The reaction Si-O + CH3OH → Si-OCH3 + H-O of one molecule with one Si-O bond in non-crystalline SiO2 (at a typical Si–O–Si linkage of 158°, breaking bond 1.61 Å, target Si bonded to 4 O, leaving O to 2 Si) was studied in transition-state theory on r²SCAN+rVV10 (remark: not checked against measurements; a learned potential made the glass; rough, as the saddle's unstable mode wasn't resolved; no tunnelling or back reaction), where its log10 of the prefactor in s⁻¹ (including the zero-point term, 25 °C) equals 12.5, its log10 of the rate constant in s⁻¹ (once the molecule is beside the bond, 400 °C) equals 0.1, its log10 of the rate per bond in s⁻¹ (in equilibrium with the gas at 1 bar, 400 °C) equals -6.8, its log10 of the prefactor in s⁻¹ (including the zero-point term, 400 °C) equals 12.2, its log10 of the rate constant in s⁻¹ (once the molecule is beside the bond, 900 °C) equals 5.1 and its log10 of the rate per bond in s⁻¹ (in equilibrium with the gas at 1 bar, 900 °C) equals -2.3.
NO-covered Si-terminated CoSi2(111) (slab cell with a surface area of 1.12 nm²) was studied in r²SCAN+rVV10//rev-vdW-DF2 (remark: not checked against measurements; the surface itself rearranges; lies above a mixture of thinner and denser layers in rev-vdW-DF2), where its mean adsorption energy per adsorbate (negative if bound) (3.6 per nm²) equals -1.89 eV and its mean adsorption energy per adsorbate (negative if bound) (5.4 per nm²) equals -1.88 eV.
The reaction AlMe3 → C3H8Al* + H* (by C-H scission; AlMe3 = trimethylaluminium) at a full inhibitor layer of acetic acid (bound by AcOH → C2H3O2* + ½ H2; 6.7 per nm²), less one molecule per cell, on bare Cu(111) slab (in-plane cell area 1.48 nm²) was studied in r²SCAN+rVV10 (remark: the inhibitors move aside, over an unknown barrier), where its Bader charge of the reacting Cu atom at the transition state equals 0.17 e, its Bader charge of the reacting C atom at the transition state equals -0.86 e and its Bader charge of the reacting H atom at the transition state equals -0.11 e.
Sb_5 on TiN(111):NH, with NH in all sites of the next N layer (most stable of the structures adsorbed flat) was studied in r²SCAN+rVV10 (remark: an idealized termination), where its shortest Sb-Sb distance within the cluster equals 2.71 Å, its shortest distance to a surface H atom equals 2.87 Å, its net Bader charge on the cluster equals -0.55 e, its net Hirshfeld spin moment on the cluster equals 0.0 μB and its adhesion energy against the free cluster frozen in this shape (positive if bound) equals 2.48 eV.
the aqueous cleavage of the Si-Ge bond of Si(GeH3)(OH)2-GeH3 (a cluster model of SiGe) by water (helped by H3PO4) (3 further explicit waters, etchant at 1 mol/L, associative path) was studied in PBE0-D3(BJ)/SMD//B3LYP-D4 (remark: this method missed its lab check; ωB97M-V's barriers for Ge and SiGe are far above those from measured etch rates), where its Gibbs energy barrier at 25 °C (largest rise from the reactants or any minimum reached first) equals 79.9 kJ/mol and its log10 of the Eyring rate per bond in s⁻¹ (25 °C, 1 mol/L of etchant) equals -1.2.
wurtzite GaN with Ti on 18.8% of the cation sites and compensating vacancies on 6.25% of the cation sites (stress-free, one quasi-random Ga36Ti9N48 cell) was studied in DFT (LDA) (remark: not checked against measurements), where its longitudinal sound speed along c at open circuit equals 7.42 km/s.
Within B2GP-PLYP-D3(BJ)//ωB97X-D3(BJ), gaseous FeCpEt(CO) (name: carbonyl(cyclopentadienyl)(ethyl)iron) (remark: a ground state's spin is unsure) is found to have an electronic energy of the triplet relative to the singlet of 0.54 eV.
the capture of a free electron by vapor-phase InF(NH2)2 with dissociation to InF(NH2)⁻ + NH2 was studied in CCSD(T)//ωB97X-D3(BJ) (remark: not checked against measurements), where its thermochemical threshold energy at 0 K equals 0.57 eV.
Within transition-state theory on r²SCAN+rVV10, the reaction O-H* + WCl5 → O-WCl4* + HCl at a full inhibitor layer of bis(dimethylamino)dimethylsilane (bound by SiMe2(NMe2)2 + H* → SiC4H12N* + C2H7N; 1.8 per nm²), less one molecule per cell, on amorphous Al2O3 surface with an OH density of 7.2 nm⁻² (cell footprint 1.11 nm², gas pressure set to 10 Pa) (remark: not checked against measurements; one patch of a glass that a learned potential made; the slab has a lower form; with estimated vibrations) is found to have a Arrhenius activation energy of the reaction from the adsorbed state (400 °C) of 0.60 eV, a log10 of the prefactor of the reaction from the adsorbed state in s⁻¹ (400 °C) of 13.8, a log10 of the rate constant of the reaction from the adsorbed state in s⁻¹ (400 °C) of 9.3, a log10 of the reverse rate constant in s⁻¹ (400 °C) of 8.3 and a log10 of the reaction probability per collision (400 °C) of 0.0.
AlClI3(a) → AlI3(a) + Cl(a) on IrAl(110)-Al/Ir was studied in rev-vdW-DF2 (remark: this method puts whole depositions too far uphill; a bond is so stretched that an adsorbate may be little more than its pieces), where its reaction energy (each species adsorbed separately) equals 0.26 eV.
Within transition-state theory on r²SCAN+rVV10, the reaction O-H* + Hf(NMe2)4 → O-Hf(NMe2)3* + HNMe2 (Hf(NMe2)4 = tetrakis(dimethylamido)hafnium) at a full inhibitor layer of acetylacetone (enol) (bound by Hacac + OH* → C5H7O2* + H2O; 3.0 per nm²), less one molecule per cell, on hydroxylated monoclinic ZrO2(-111) facet bearing 4.5 bridging OH groups per square nanometer (cell footprint 1.33 nm², gas pressure set to 10 Pa) (remark: not checked against measurements; from a constrained structure, not a true saddle; the reference layer relaxed to a lower form; with estimated vibrations) is found to have a log10 of the prefactor of the reaction from the adsorbed state in s⁻¹ (250 °C) of 7.1.
Within PBEsol + defect scattering theory, off-center N_Si in HfSi in Pnma, orthorhombic (remark: not checked against measurements; only the initial slope, as a whole at.% may add far less; spin-orbit coupling would change it) is found to have a residual resistivity in the dilute limit (averaged over directions) of 38.9 μΩ cm per at.%.